formula; case; method; mean density of states in a window of roughly ±0.4 eV centred on EF [states/eV per atom]
L10 NbIr; Mo_Ir defect, 1 of 16 replaced; HISS; 0.554